gas-phase reaction between TiF4 and SiF2 yielding the insertion product Ti(SiF3)F3 / ωB97M-V on a saddle from the learned potential OrbMol-v2 (remark: not checked against measurements; DFT didn't confirm this saddle) / singlet transition-state energy without ZPE relative to the free reactants 8.4 kJ/mol
oxidative addition MoCl4(g) + Si2H6(g) → Mo(SiH3)2Cl4(g) / PBE0-D3(BJ) on a saddle from the learned potential OrbMol-v2 (remark: not checked against measurements; DFT didn't confirm this saddle) / saddle-point electronic energy relative to the reactant asymptote on the singlet PES (step 2 of 2) 97.7 kJ/mol
homogeneous gas-phase silylation step SiH3N(CH3)2 + SiHCl3 → SiH3SiCl3 + HN(CH3)2 / PW6B95-D3(BJ) on a saddle from the learned potential OrbMol-v2 (remark: not checked against measurements; DFT didn't confirm this saddle) / saddle-point electronic energy relative to the reactant asymptote on the singlet PES (step 2 of 2) 89.1 kJ/mol
the gas-phase insertion ZrCl4 + SiF2 → Zr(SiClF2)Cl3 / r2SCAN-D4 on a saddle from the learned potential OrbMol-v2 (remark: not checked against measurements; DFT didn't confirm this saddle) / saddle-point electronic energy relative to the reactant asymptote on the singlet PES (step 2 of 2) -49.0 kJ/mol
vapor-phase BH3 addition to OsO4 producing OsH(O)3(BH2O) / r2SCAN-D4 on a saddle from the learned potential OrbMol-v2 (remark: not checked against measurements; DFT didn't confirm this saddle) / saddle-point electronic energy relative to the reactant asymptote on the singlet PES (step 1 of 2) -10.8 kJ/mol
gas-phase formation of Ti(HCOO)Br3 and HBr from TiBr4 and HCOOH by protonolysis / PBE0-D3(BJ) on a saddle from the learned potential OrbMol-v2 (remark: not checked against measurements; DFT didn't confirm this saddle) / singlet transition-state energy without ZPE relative to the free reactants 22.2 kJ/mol
gas-phase abstraction reaction of InCl3 with SiCl3 to give InCl2 and SiCl4 / r2SCAN-D4 on a saddle from the learned potential OrbMol-v2 (remark: not checked against measurements; DFT didn't confirm this saddle) / relative electronic energy of the doublet TS (separated reactants = 0) -27.2 kJ/mol
oxidative addition Ru(C6H6)(g) + H2(g) → RuH2(C6H6)(g) / r2SCAN-D4 on a saddle from the learned potential OrbMol-v2 (remark: not checked against measurements; DFT didn't confirm this saddle) / singlet transition-state energy without ZPE relative to the free reactants 33.9 kJ/mol / transition-state electronic energy relative to the separated reactants (triplet path, step 1 of 2) -5.3 kJ/mol